When the recoil ejection of Al from the surface of initially clean Al(110) surface with Cl at a coverage of 6.7 × 10¹⁴ cm⁻² (kick along the outward normal to the Al atom, which has 7 Al-Al and 2 Al-Cl bonds to the surface and lies 2.08 Å below the highest atom, 0.90 nm² cell at 0 K, one trajectory after a recoil of 8.192 eV, the departing fragment being the kicked atoms with any ligands that hung on them, less any that have broken away) is calculated with r²SCAN molecular dynamics, the sphere-projected magnetic moment of the leaving fragment at 143.04 fs is 0.00 Bohr magnetons, the sphere-projected magnetic moment of the leaving fragment at 162.52 fs is 0.18 Bohr magnetons and the sphere-projected magnetic moment of the leaving fragment at 188.38 fs is 0.11 Bohr magnetons.